Computed values

a Janus monolayer of SnS-type PbGeSe₂ with the GeSe half above and the PbSe half below (optimized from a polar starting geometry) was studied in DFT-LDA (remark: not checked against measurements), where its mean effective charge of a metal cation over its polar off-centre shift equals 4.9 e.
a Janus monolayer of SnS-type SnSiTe₂ with the SiTe half above and the SnTe half below (optimized from a polar starting geometry) was studied in DFT (PBEsol) (remark: not checked against measurements; another form is lower than the polar one), where its mean effective charge of a metal cation over its polar off-centre shift equals 6.5 e.